Within r²SCAN+rVV10, Sr5YS6 [No. 12] is found to have a calculated energy band gap of 0.00 eV.
AmTiSbO6 [No. 149] was studied in HSE, where its calculated energy band gap equals 3.09 eV.
La6MgCo2 [No. 12] was studied in r²SCAN, where its calculated energy band gap equals 0.00 eV.
FrNi(SeO4)2 [No. 2] was studied in HSE, where its calculated energy band gap equals 2.21 eV.
EuReO4 [No. 63] was studied in HSE, where its calculated energy band gap equals 0.00 eV.
Within HSE, AuScSnS3 [Cmcm] is found to have a calculated energy band gap of 1.03 eV.
MgInBi [No. 216] was studied in HSE, where its calculated energy band gap equals 0.07 eV.
CsH2PO4 (CDP) [No. 11] was studied in HSE, where its calculated energy band gap equals 7.09 eV.
MgCuAgIn [No. 216] was studied in r²SCAN, where its calculated energy band gap equals 0.00 eV.
Within HSE, Rb2LaBiTe4 [P2/m] is found to have a calculated energy band gap of 2.10 eV.
Ag3HS2 [No. 166] was studied in HSE, where its calculated energy band gap equals 2.50 eV.
Y6CO3N2 [C2/m] was studied in HSE, where its calculated energy band gap equals 0.00 eV.
Hf3CuZn12 [No. 123] was studied in r²SCAN, where its calculated energy band gap equals 0.00 eV.
Within r²SCAN, Hf4NbZn3 [No. 123] is found to have a calculated energy band gap of 0.00 eV.
C30H30N4O8 [No. 2] was studied in HSE, where its calculated energy band gap equals 2.49 eV.
AgNpBr4 [No. 10] was studied in HSE, where its calculated energy band gap equals 2.97 eV.